Computed values

amorphous HfO2 with 6.7 OH per nm², reaction C2H5O* + H2O → EtOH + OH* at a full inhibitor layer of ethanol (bound by EtOH + OH* → C2H5O* + H2O; 5.9 per nm²), 1.19 nm² cell by r2SCAN+rVV10 (remark: one patch of a glass that a learned potential made; the reference surface relaxed to a lower form) → Bader partial charge on the reacting Hf atom in the transition-state structure 2.75 e, Bader partial charge on the reacting H atom in the transition-state structure 0.62 e
bare (111) face of copper, reaction HfCp(NMe2)3 → Hf(C5H5)(NMe2)2* + NMe2* (HfCp(NMe2)3 = (cyclopentadienyl)tris(dimethylamido)hafnium) at a full inhibitor layer of butyl(dimethylamino)dimethylsilane (bound by SiMe2(nBu)(NMe2) → SiC8H20N* + ½ H2; 1.3 per nm²), less one molecule per cell,, 1.48 nm² cell by r2SCAN+rVV10 (remark: the inhibitors move aside, over an unknown barrier) → Bader partial charge on the reacting Hf atom in the transition-state structure 2.20 e, Bader partial charge on the reacting N atom in the transition-state structure -1.10 e